Calculated properties

formula; symmetry; system; functional; remark; maximum spin magnetic moment on a single atom [Bohr magnetons]; lab value
NaH4AsO5; P21/m, monoclinic; nitrogen replacing oxygen (next to 1 As and 3 H), 5% N; DFT-LDA; doubtful: the cells may differ in a second way, such as a distortion that only some of them made, so their differences needn't come from the stated change; 0.182; -
TmVO4 (thulium vanadium oxide); I41/a, tetragonal; -; TM; -; 1.890; -
SrPS3; P21/c, monoclinic; antimony replacing sulfur (site 1 of 3), 1 in 24; HSE; doubtful; 0.288; -
cassiterite (SnO2); -; ruthenium replacing tin, 1 in 8; r²SCAN; doubtful; 1.311; -
MgK2Cl2I2; I4/mmm, tetragonal; neutral hydrogen in an interstitial position, 35-atom cell; HSE; doubtful: differences from other cells or methods may come from unequal k-meshes, smearings or other settings; 0.344; -
KCrS2; P-3m1; (10-10) surface, 6.2 Å film; GGA-PBEsol; -; 2.715; -
alpha-PbO2-type MnF2; -; -; LDA+U; -; 4.658; MnF2 (rutile, P42/mnm): ordered moment = 5 μB (for Mn)
NiVO4 (nickel vanadium oxide); C2/c, monoclinic; -; r²SCAN-L; -; 0.819; -
VRb2F2Cl4; C2/m, monoclinic; -; GGA-PBEsol; -; 0.762; -
MoTiSTe3; P3m1, trigonal; neutral antisite sulfur on the molybdenum sublattice, 54-atom cell; HSE; -; 0.459; -
HfWTi2O8; C2/m; -; HSE03; -; 0.754; -
Cs2Rh2NiS4; Fmmm; -; HSE03; -; 0.710; -